Computed values

Compound; Space group; Theory; Q_ox (first step, Li extraction) [mAh/g]; Q_red (first step, Li uptake) [mAh/g]
VLiO2F2; P2_1, No. 4; r2SCAN+U; 105; 63